DFT results

## low-density a-InGaZnO4 (ρ = 5.24 g/cm³), O atom (bonded to 2 In and 1 Ga at 1.82 to 2.18 Å), non-defective cell, melt-quench realization 4
DFT (r2SCAN) results
remark: such values missed their lab check; a learned potential made the glass; the sign means little, as η is near 1
¹⁷O quadrupole coupling C_Q (eQV_zz/h): 4.94 MHz
η (EFG): 0.93